Task: estimate the r²SCAN+rVV10 result for In2Ge3Sb2 [P3].
Answer: atomic volume 29 A^3/atom

Q: What does HSEsol give for RbK2Na6Sb3 [P-3m1]?
A: The atomic volume is 29 A^3/atom.

Task: estimate the r²SCAN+rVV10 result for Na2CdOF2 [I4/mmm].
Answer: atomic volume 12 A^3/atom

Task: estimate the DFT (r2SCAN) result for Nb2B [I4/mcm].
Answer: atomic volume 14 A^3/atom